Calculated properties

We ran HSE06+SOC on holes in CaCl2-type CaBr2 (Pnnm) and found that its S at carrier concentration 1e+18 cm⁻³ and T = 300 K is 497 μV K⁻¹, its S at carrier concentration 1e+19 cm⁻³ and T = 300 K is 302 μV K⁻¹, its S at carrier concentration 1e+20 cm⁻³ and T = 300 K is 136 μV K⁻¹ and its S at carrier concentration 1e+21 cm⁻³ and T = 300 K is 77 μV K⁻¹.
When hole-type charge carriers in Nb2Mg4O9 (P-3c1) is calculated with HSE06+SOC, the S at carrier concentration 1e+18 cm⁻³ and T = 300 K is 679 μV K⁻¹, the S at carrier concentration 1e+19 cm⁻³ and T = 300 K is 482 μV K⁻¹, the S at carrier concentration 1e+20 cm⁻³ and T = 300 K is 296 μV K⁻¹ and the S at carrier concentration 1e+21 cm⁻³ and T = 300 K is 145 μV K⁻¹.